First-principles data

Compound  Symmetry  Functional  Remark  Enthalpy of mixing ΔH_mix from the Fm3̄m end members Fr₂LuAgBr₆ and Fr₂LuAgI₆ [meV per atom]
AgLuFr₂I₃Br₃  #42  OFR2  doubtful: the cell and its end members may not have kept one structure  7.394